First-principles data

Within r²SCAN+rVV10, MeNH2 adsorbed on amorphous SiO2 with 4.1 OH per nm² (coverage 0.69 per nm², intact) (remark: one small patch, and a learned potential made the glass; the surface is metastable, as it has a lower form) is found to have a deformation energy of the surface of 0.38 eV, a deformation energy of the adsorbate of 0.01 eV, an interaction energy of the deformed adsorbate and surface of -1.39 eV and a nonlocal dispersion term of the adsorption energy of -0.16 eV.